Calculated properties

- Si(100)-(2×1):Cl with one Cl per dimer atom, reaction SiCl4 → SiCl3* + Cl* (opening one of the surface's Si-Si bonds), 1.18 nm² surface unit cell: optB88-vdW//r2SCAN+rVV10 (remark: not checked against measurements) reaction energy (from the separated reactants to the adsorbed products, with the surface annealed) 1.63 eV
- the aqueous equilibrium [Hf(H2O)8]⁴⁺ ⇌ [Hf(OH)(H2O)7]³⁺ + H⁺: PBE0-D3(BJ)/SMD//B3LYP-D4 with no outer waters and a literature proton hydration energy (remark: the same calculation in ωB97M-V/SMD missed its lab check; the method's mean absolute error on like measurements is 4.1 log units) pKa at 25 °C -6.4
- the gas-phase dissociation AsBr⁻ → As⁻ + Br: ωB97M-V//ωB97X-D3(BJ) (remark: not checked against measurements) dissociation energy at 0 K 3.17 eV
- the gas-phase ion-pair formation e⁻ + CuFCl → CuCl⁺ + F⁻ + e⁻: PBE0-D3(BJ)//ωB97X-D3(BJ) (remark: not checked against measurements) thermochemical threshold energy at 0 K 10.07 eV
- clean Si(001)-(2×1) with a single substitutional Ge in the top layer, at the nearest equivalent site not directly bonded to the reaction site, reaction Si2H6(g) → Si2H5* + H* (dissociative adsorption) at the two atoms of one dimer (bare Si and bare Si), surface cell area 2.36 nm²: transition-state theory on RPBE//r2SCAN+rVV10 (remark: r2SCAN+rVV10 missed its lab check on barriers) log10 of the rate of crossing the barrier in s⁻¹ (from the gas at 1 Torr, per free site, 400 °C) -1.8, log10 of the rate of crossing the barrier in s⁻¹ (from the gas at 1 Torr, per free site, 600 °C) -1.1, log10 of the rate of crossing the barrier in s⁻¹ (from the gas at 1 Torr, per free site, 800 °C) -0.6, log10 of the rate of crossing the barrier in s⁻¹ (from the gas at 1 Torr, per free site, 1000 °C) -0.2
- hydroxylated (0001) surface of α-Al2O3 with a bridging OH density of 15.3 nm⁻², Cl atom (bonded to Ti; accepting an H bond from O; one of 4 alike) of intact adsorbed TiCl4, coverage = 0.73/nm2: r2SCAN ΔSCF on r2SCAN+rVV10 geometries (remark: not checked against measurements) core-level Cl 2p3/2 binding-energy shift (relative to Cl bonded to Ti in gaseous TiCl4) -4.17 eV, initial-state part of the Cl 2p3/2 shift (relative to Cl bonded to Ti in gaseous TiCl4) -3.15 eV, final-state (screening) part of the Cl 2p3/2 shift (relative to Cl bonded to Ti in gaseous TiCl4) -1.02 eV
- elementary step Al(N(CH3)2)3Cl* → Al(N(CH3)2)2Cl* + N(CH3)2* over the Al-terminated (110) surface of Al3Ti: r2SCAN+rVV10//rev-vdW-DF2 (remark: the same calculation in rev-vdW-DF2 missed its lab check) activation barrier from the adsorbed reactant 0.49 eV
- unsupported (111) nanosheet comprising 5 cationic layers of m-ZrO2 (P21/c), each surface carrying 1 added HCl per 49 Å²: r2SCAN+rVV10 (remark: not checked against measurements; sensitive to the arrangement of H) magnitude of the difference between its faces' vacuum levels 0.00 eV, change in ionisation energy from the bare film (from the bulk band edge, mean of both faces) 0.87 eV
- gaseous BEt⁺, doublet, rearranged, cation of: ethylboron: ωB97X-D3(BJ) shortest B-C distance 1.472 Å
- Ta at the Ir Σ11 (113) symmetric tilt GB with [1-10] tilt axis (fcc), one segregated atom for every 0.86 nm² of boundary: r²SCAN (remark: only its sign was checked against measurements) Rice-Wang change in the work of separation per solute atom (negative if embrittling) (solute at its most stable site on either fracture surface) 0.04 eV, change in the work of separation per area (solute at its most stable site on either fracture surface) 0.01 J/m²
- Sr-Zr co-doped wurtzite AlN with 4.17% Sr and 4.17% Zr on the cation sites, zero pressure, one Al44Sr2Zr2N48 SQS, single-domain state: r²SCAN (remark: not checked against measurements) elastic constant C11 353 GPa, elastic constant C12 136 GPa, elastic constant C13 111 GPa, elastic constant C33 329 GPa, elastic constant C44 107 GPa
- Al self-interstitial atom diffusing along the Σ5 (310) symmetric [001] tilt grain boundary in RhAl with the CsCl structure: RPBE (remark: not checked against measurements) segregation energy from the same defect in bulk RhAl (negative if bound) -6.78 eV
- a-InGaZnO4 cooled at a rate of 3 × 10¹² K/s, In atom (neighbours O at 2.05, 2.16, 2.19 and 2.37 Å; nearest metal Zn at 2.95 Å; 2.04 Å from the defect) at an O vacancy holding one H (charge 0; as H on metal; the missing O was bonded to 1 In, 1 Ga and 1 Zn; nearest metals Ga at 2.0 Å, In at 2.0 Å, Zn at 2.1 Å, Zn at 2.8 Å and Ga at 3.0 Å): HSE06 on r2SCAN geometries (remark: not checked against measurements; a learned potential made the glass; it may ionize in a larger cell; this method's Ga and In couplings were 30 to 70% too small in two measured radicals; the isotropic part lacks core polarization; this form is never the stable one in HSE06) isotropic ¹¹⁵In hyperfine coupling 1725 MHz, principal ¹¹⁵In hyperfine value (smallest in size) 1688 MHz, principal ¹¹⁵In hyperfine value (middle in size) 1690 MHz, principal ¹¹⁵In hyperfine value (largest in size) 1798 MHz
- interstitial oxygen in amorphous indium gallium oxide (In:Ga = 1:5), peroxide configuration when the defect charge is 0, one O coordinated by two Ga (1.95, 1.98 Å), the other by Ga (1.92 Å) and In (2.58 Å): DD-PBE0 (remark: a learned potential made the glass; not checked against measurements, and a related check on crystals missed; a single hole may be bound too weakly; one site in one model) transition level below conduction band (0/-1) 1.88 eV, transition level below conduction band (-1/-2) 2.24 eV, transition level above valence band (0/-1) 2.44 eV, transition level above valence band (-1/-2) 2.08 eV
- an O vacancy with added N near the interface of amorphous Al2O3 on amorphous InGaZn4O7, 0.7 Å into the amorphous Al2O3 from interface 1: TASK (remark: one site in one model; shallow levels aren't counted) stable charge with the Fermi level at the VBM of amorphous InGaZn4O7 0.00 e, stable charge with the Fermi level at the CBM of amorphous InGaZn4O7 -1 e
- the transition state of the gas-phase protolysis Rh(cod)Cp + HCOOH → Rh(HCOO)(cod) + CpH, singlet path; cod: 1,5-cyclooctadiene: ωB97X-D3(BJ) magnitude of the imaginary frequency 1471 cm-1, total Hirshfeld charge on the first reactant's atoms 0.11 e
- amorphous In-Zn oxide (In:Zn = 2:1), In atom (bonded to 6 O; 2.82 Å from the defect) at an O vacancy holding two H (charge +2; as one H on metal and a hydroxyl; the missing O was bonded to 4 In; nearest metals In at 2.1 Å, In at 2.2 Å, In at 2.7 Å, In at 3.1 Å and In at 3.5 Å): LAK on r2SCAN geometries (remark: such values missed their lab check, which had only other elements; a learned potential made the glass) quadrupole coupling C_Q of ¹¹⁵In -151 MHz
- amorphous In-Ga-O with In:Ga = 1:2, O atom (bonded to 4 Ga; 3.38 Å from the defect) at interstitial H (charge -1; as H on metal; nearest metals Ga at 1.5 Å, Ga at 2.2 Å, Ga at 2.8 Å, Ga at 3.1 Å and Ga at 3.7 Å): r²SCAN (remark: not checked against measurements; a learned potential made the glass; usually not the lowest form at this charge; includes a lasting rearrangement of the glass; without the cell's charged background, about 0.2 eV higher per unit of positive charge; with the core hole its sign may differ) initial-state O 1s binding-energy shift (relative to its element's mean in the defect-free film) -0.05 eV, initial-state O 1s binding-energy shift (relative to the same atom without the defect) -0.05 eV
- 180° domain wall on the (21-30) plane in wurtzite Zn0.833Mg0.167O, IDB* wall with one kink per 2.5 unit cells, moving by kink propagation, one random alloy configuration with 216 sites: r2SCAN+rVV10 mean bond length of Zn (inside a domain) 1.969 Å, mean bond length of Mg (inside a domain) 1.959 Å, mean bond length of Zn (at the wall) 1.968 Å, mean bond length of Mg (at the wall) 1.956 Å
- RhPb2 (I4/mcm), r2SCAN structure: r2SCAN + Boltzmann transport with a constant mean free path (remark: not checked against measurements) transverse orbital magnetoresistance Δρ/ρ (averaged over three axes, with field times mean free path at 100 T nm) 2.9 %, transverse orbital magnetoresistance Δρ/ρ (averaged over three axes, with field times mean free path at 1000 T nm) 68 %, longitudinal orbital magnetoresistance Δρ/ρ (averaged over three axes, with field times mean free path at 100 T nm) 1.5 %, longitudinal orbital magnetoresistance Δρ/ρ (averaged over three axes, with field times mean free path at 1000 T nm) 26 %
- F at the Σ3 (112)[1-10] symmetric tilt grain boundary of bcc W, one segregated atom for every 0.74 nm² of boundary: r²SCAN (remark: not checked against measurements) free-surface segregation energy from a substitutional site in bulk W (negative if bound) (solute at its most stable site on either fracture surface) -7.18 eV
- amorphous phase of In-Ga-Zn-O with 2:1:3 cation stoichiometry, O atom (bonded to 3 In and 1 Zn; 2.76 Å from the defect) at an O vacancy holding one H (charge +1; as H on metal; the missing O was bonded to 2 In and 1 Zn; nearest metals Zn at 1.8 Å, In at 2.0 Å, In at 2.3 Å, In at 3.3 Å and Zn at 3.5 Å): r²SCAN (remark: such values missed their lab check; a learned potential made the glass; the sign means little, as η is near 1) quadrupole coupling C_Q of ¹⁷O -0.82 MHz, field-gradient asymmetry η 0.92
- β-Si3N4, point defect Rh(Si): r2SCAN with HSE06 band edges (remark: less sure for a partly filled d or f shell; a charge may not be stable; an unsure finite-size correction; the carriers may be the host's own; the host's gap may be too narrow) transition level above valence band (-4/-5) 5.52 eV, transition level below conduction band (-4/-5) 0.25 eV
- MgZr2 (R-3m), r2SCAN structure: LAK ballistic conductance per area (across the (0001) plane) 0.155 ×10¹⁵ S/m², ballistic conductance per area (across the (10-10) plane) 0.443 ×10¹⁵ S/m², ballistic conductance per area (across the (11-20) plane) 0.452 ×10¹⁵ S/m², ballistic conductance per area (across the (10-11) plane) 0.440 ×10¹⁵ S/m²
- gas-phase dissociative electron attachment e⁻ + Si(nPr)(OMe)3 → Si(OMe)3 + nPr⁻: B2GP-PLYP-D3(BJ)//ωB97X-D3(BJ) (remark: not checked against measurements) thermochemical threshold energy at 0 K 4.05 eV
- amorphous W36Si14N50 with one W atom replaced by Ir, averaged over sites: RPBE on r2SCAN geometries (remark: not checked against measurements; a learned potential made the glass; some hops don't start from their lowest state; some hops end in hardly any well; only 2 sites gave a value; sites were chosen for an easy hop of the host's atom) activation energy of the vacancy hop relative to W's own (barrier difference less binding) -0.02 eV
- pseudomorphic vanadium on iron (100): r2SCAN+rVV10 biaxial misfit strain (positive if stretched) (against its own bcc (100)) -4.0 %
- amorphous HfO2 with 6.7 OH per nm², reaction O-H* + Hf(MeCp)2Me(OMe) → O-Hf(MeCp)2(OMe)* + CH4 (Hf(MeCp)2Me(OMe) = methoxo(methyl)bis(methylcyclopentadienyl)hafnium), 1.19 nm² cell: rev-vdW-DF2//r2SCAN+rVV10 (remark: not checked against measurements; one patch of a glass that a learned potential made) reaction energy (from the separated reactants to the adsorbed products) -2.59 eV, reaction energy (from the separated reactants to the separated products) -2.32 eV, desorption energy of the gaseous product 0.28 eV
- gaseous AlMe(NMe3), name: methyl(trimethylamine)aluminium: ωB97M-V//ωB97X-D3(BJ) ground-state spin multiplicity 1
- the gas-phase ion-pair formation e⁻ + MoCl3(NMe2) → MoCl2(NMe2)⁺ + Cl⁻ + e⁻: PBE0-D3(BJ)//ωB97X-D3(BJ) (remark: not checked against measurements) thermochemical threshold energy at 0 K 7.53 eV
- unsupported (-111) nanosheet comprising 6 cationic layers of m-Hf0.5Zr0.5O2 (P21/c), Hf and Zr in alternate planes, bare, doped with 2 La for Hf and 1 O vacancy per 44 Å² cell, dopants in the outermost cation layer: PBEsol on r2SCAN+rVV10 geometries (remark: not checked against measurements) solution energy (taking up hexagonal La2O3 and giving off monoclinic HfO2) -0.534 eV per La, change on doping in the vacuum-level step (face near the dopants minus far face) -1.53 eV
- bixbyite In2O3 (#206), point defect N(O), net charge +3, 2 unpaired e⁻, N relaxes away from the ideal site, 1E20 defects/cc, no scattering by free electrons or holes: HSE06 (partly with r2SCAN force constants) + T-matrix and Boltzmann transport (remark: the same calculation in r2SCAN missed its lab check on dopants that give free carriers; leaves out scattering by the defect's spin or reorientation; rough, as an atom is too loosely held to be harmonic) mean phonon-defect scattering rate from the mass change alone (0.5 THz) 4.3e-06 ns⁻¹, mean phonon-defect scattering rate from the mass change alone (1 THz) 6.5e-05 ns⁻¹, mean phonon-defect scattering rate from the mass change alone (1.5 THz) 0.00032 ns⁻¹, mean phonon-defect scattering rate from the mass change alone (2 THz) 0.00095 ns⁻¹, mean phonon-defect scattering rate from the mass change alone (3 THz) 0.0036 ns⁻¹, mean phonon-defect scattering rate from the mass change alone (4 THz) 0.0043 ns⁻¹